DFT results

| Crystal | Space group | System | Theory | Result |
|---|---|---|---|---|
| CuGaO2 | Pna21 | - | r²SCAN | conduction-band density of states effective mass 0.88 mₑ; lightest principal electron mass 0.44 mₑ; maximum directional electron effective mass 1.21 mₑ; CB to CB+1 separation ΔE at the CBM k-point 3.55 eV; DOS effective mass md* for holes 19.74 mₑ; minimum eigenvalue of the hole effective-mass tensor 11.83 mₑ |
| Na₃SCl | R3c, #161 | - | r2SCAN+rVV10 | net spin moment 0.00 Bohr magnetons per atom |
| NiSeS | P213 | - | r²SCAN | heat of formation -0.36 eV atom⁻¹ |
| plumbous bromide (PbBr₂) | P6̄2m, #189 | temperature: 300 | PET-OMAD, anharmonic (SCPH), static frequency at 300 K (on a structure that the potential relaxed and DFT didn't) | static SCPH frequency of the lowest zone-center optical mode at 300 K using an MLIP -8 cm^-1 |